an O vacancy with added 2 H near the interface of Si4O5N2 on Si(001) (0.3 Å into the amorphous Si4O5N2 from interface 1) was studied in DFT-HSE06 (remark: one site in one model), where its total spin magnetization in charge state 0 equals 0.00 μ_B.
Within DFT-HSE06, a Si dangling bond (backed by two N and one O) with added O near the interface of SiO2 on Si3N4 (0.7 Å into the amorphous Si3N4 from interface 2) (remark: one site in one model) is found to have a total spin magnetization in charge state 0 of 1 μ_B, an O–Si bond length, the shortest bond of the O atom, in charge state 0 of 1.631 Å, an IAO partial charge on O (charge state 0) of -0.52 e and a maximum Hirshfeld spin moment on a single atom (O), charge state 0 of 0.79 μ_B.
Within DFT-HSE06, an N dangling bond (backed by three Al) with added H near the interface of Al2O3 on Al0.25Ga0.75N(0001) (1.3 Å into the Al0.25Ga0.75N from interface 2, the N face, (000-1), of Al0.25Ga0.75N against Al2O3) (remark: one site in one model) is found to have a total spin magnetization in charge state 0 of 0.00 μ_B.
Within DFT-HSE06, V_O plus 2 N replacing 2 neighboring O, near the a-Al₂O₃/a-InGa₃Zn₂O₈ heterointerface (0.7 Å into the amorphous Al2O3 from interface 1) (remark: one site in one model) is found to have a total spin magnetization in charge state +3 of 1 μ_B and a maximum Hirshfeld spin moment on a single atom (N), charge state +3 of 0.54 μ_B.
the nitrogen vacancy near the interface between hexagonal BN and monolayer MoS₂ (1.8 Å into the h-BN from interface 1, at a site bonded to 3 B) was studied in HSE06+D3(BJ) (remark: one site in one model), where its total spin magnetization in charge state +1 equals 0.00 μ_B and its smallest B-B interatomic distance across the vacant site (charge state +1) equals 2.46 Å.
Within HSE06-D3(BJ) on r2SCAN+rVV10 geometries, freestanding single-vacancy graphene (one C removed) with one H atom on it (where it lands) is found to have a total spin magnetic moment of 1 μ_B.
V_O near the interface of m-HfO₂ (001) over amorphous SiO₂ (0.6 Å into the amorphous SiO2 from interface 2, at a site bonded to 1 Hf + 1 Si) was studied in DFT-HSE06 (remark: one site in one model), where its total spin magnetization in charge state -1 equals 1 μ_B, its shortest Si-Hf distance across the vacancy in charge state -1 equals 2.86 Å and its maximum Hirshfeld spin moment on a single atom (Hf), charge state -1 equals 0.37 μ_B.
Within DFT-HSE06, substitutional Y on the Mo site in freestanding 2H-MoS₂ monolayer (remark: such sites, shapes and spins missed their lab check) is found to have a net spin magnetic moment (q = -2) of 1 μ_B, a shortest Y–S bond length, charge state -2 of 2.60 Å and a Bader charge of the Y atom in charge state -2 of 1.76 e.
an O vacancy near the interface of SiO2 on the polar faces of GaN (4.4 Å into the amorphous SiO2 from interface 1, the Ga face, (0001), of GaN against SiO2, at a site bonded to 2 Si) was studied in DFT-HSE06 (remark: one site in one model), where its total spin magnetization in charge state 0 equals 0.00 μ_B and its smallest Si-Si interatomic distance across the vacant site (charge state 0) equals 2.43 Å.
V_O with added F near the a-HfO₂/a-In₃GaZn₂O₈ interface (0.8 Å into the amorphous HfO2 from interface 1) was studied in DFT-HSE06 (remark: one site in one model), where its total spin magnetization in charge state +1 equals 0.00 μ_B, its F–Hf bond length, the shortest bond of the F atom, in charge state +1 equals 2.247 Å and its IAO partial charge on F (charge state +1) equals -0.51 e.
vacant O site near the boundary between non-crystalline HfO₂ and non-crystalline InGaZnO₄ (1.8 Å into the amorphous HfO2 from interface 2, at a site bonded to 3 Hf) was studied in DFT-HSE06 (remark: one site in one model; the carrier is trapped on other atoms nearby), where its total spin magnetization in charge state 0 equals 0.00 μ_B and its smallest Hf-Hf interatomic distance across the vacant site (charge state 0) equals 3.66 Å.
Within DFT-HSE06, substitutional Ag on the S site in freestanding 2H-WS₂ monolayer (remark: such sites, shapes and spins missed their lab check) is found to have a net spin magnetic moment (q = -1) of 2 μ_B, a shortest Ag–W bond length, charge state -1 of 2.84 Å and a Bader charge of the Ag atom in charge state -1 of 0.13 e.
V_ZnH_2 near the interface of amorphous Al₂O₃ on amorphous InGaZn₄O₇ (2.4 Å into the amorphous InGaZn4O7 from interface 1) was studied in DFT-HSE06 (remark: one site in one model), where its total spin magnetization in charge state 0 equals 0.00 μ_B.
Within DFT-HSE06, an N vacancy near the interface of Si₃N₄ on polar GaN surfaces (3.3 Å into the GaN from interface 2, the N face, (000-1), of GaN against Si3N4, at a site bonded to 4 Ga) (remark: one site in one model) is found to have a total spin magnetization in charge state +3 of 0.00 μ_B and a smallest Ga-Ga interatomic distance across the vacant site (charge state +3) of 3.85 Å.
Within DFT-HSE06, P-for-In substitution in a freestanding monolayer of InSe (remark: such sites, shapes and spins missed their lab check) is found to have a net spin magnetic moment (q = 0) of 0.0 μ_B, a shortest P–Se bond length, charge state 0 of 2.29 Å, a Bader charge of the P atom in charge state 0 of -0.11 e, a net spin magnetic moment (q = -1) of 1 μ_B, a shortest P–Se bond length, charge state -1 of 2.29 Å and a Bader charge of the P atom in charge state -1 of -0.28 e.
an oxygen vacancy (V_O) in the vicinity of the β-Ga₂O₃(2̄01)/amorphous Al₂O₃ interface (5.4 Å into the amorphous Al2O3 from interface 2, at a site bonded to 3 Al) was studied in DFT-HSE06 (remark: one site in one model), where its total spin magnetization in charge state +2 equals 0.00 μ_B and its smallest Al-Al interatomic distance across the vacant site (charge state +2) equals 3.30 Å.
Within DFT-HSE06, an O vacancy with added 2 H near the interface of HfO2 on Si(001) (0.3 Å into the amorphous HfO2 from interface 1, the upper (001) face of Si against HfO2) (remark: one site in one model; the passivant doesn't stay bonded at the defect; its depth differs with its charge) is found to have a total spin magnetization in charge state +3 of 1 μ_B and a maximum Hirshfeld spin moment on a single atom (Si), charge state +3 of 0.52 μ_B.
Within DFT-HSE06, near-interfacial V_O defect with one H atom added, a-SiO₂ on a-InGaZnO₄, model #2 (5.7 Å into the amorphous SiO2 from interface 1) (remark: one site in one model) is found to have a total spin magnetization in charge state +1 of 0.00 μ_B, a H–Si bond length, the shortest bond of the H atom, in charge state +1 of 1.614 Å and an IAO partial charge on H (charge state +1) of -0.26 e.
an O vacancy with added H near the interface of orthorhombic Hf0.5Zr0.5O2(100) on amorphous SiO2 (0.7 Å into the orthorhombic Hf0.5Zr0.5O2 from interface 1) was studied in DFT-HSE06 (remark: one site in one model; the passivant doesn't stay bonded at the defect; its depth differs with its charge), where its total spin magnetization in charge state +2 equals 1 μ_B, its H–O bond length, the shortest bond of the H atom, in charge state +2 equals 0.968 Å, its IAO partial charge on H (charge state +2) equals 0.42 e and its maximum Hirshfeld spin moment on a single atom (Zr), charge state +2 equals 0.38 μ_B.
an isolated N atom on a suspended pristine bilayer of hexagonal SiO₂ (where it lands) was studied in RPBE-D3(0) on r2SCAN+rVV10 geometries, where its total spin magnetic moment equals 3 μ_B.
Within rev-vdW-DF2 on r2SCAN+rVV10 geometries, one F atom on free-standing graphene with a single C vacancy (where it lands) is found to have a total spin magnetic moment of 0.00 μ_B.
vacant O site near the boundary between non-crystalline HfO₂ and non-crystalline Al₂O₃ (0.5 Å into the amorphous HfO2 from interface 2, at a site bonded to 1 Al + 3 Hf) was studied in DFT-HSE06 (remark: one site in one model), where its total spin magnetization in charge state +1 equals 1 μ_B, its shortest Al-Hf distance across the vacancy in charge state +1 equals 3.06 Å and its maximum Hirshfeld spin moment on a single atom (Hf), charge state +1 equals 0.31 μ_B.
Within DFT-HSE06, interstitial H in the near-interface region of a pseudomorphic Al₀.₅Ga₀.₅N/GaN(0001) heterostructure (2.4 Å into the Al0.5Ga0.5N from interface 1, the Ga face, (0001), of GaN against Al0.5Ga0.5N, bonded to 1 N at charge +1, bonded to 2 Al + 1 Ga at charge -1) (remark: one site in one model) is found to have a total spin magnetization in charge state -1 of 0.00 μ_B, a H–Al bond length, the shortest bond of the H atom, in charge state -1 of 1.764 Å and an IAO partial charge on H (charge state -1) of -0.29 e.
Within DFT-HSE06, interstitial H near the interfaces of the Si(110)/SiO₂/HfO₂ stack (1.7 Å into the amorphous SiO2 from interface 4, the lower (110) face of Si against SiO2, bonded to 1 O at charge +1, bonded to 2 Hf at charge -1) (remark: one site in one model; the H stays a proton, with its electrons on the stack's own atoms; a charge may be bound only by the small cell) is found to have a total spin magnetization in charge state 0 of 1 μ_B, a H–O bond length, the shortest bond of the H atom, in charge state 0 of 0.970 Å, an IAO partial charge on H (charge state 0) of 0.40 e and a maximum Hirshfeld spin moment on a single atom (Si), charge state 0 of 0.40 μ_B.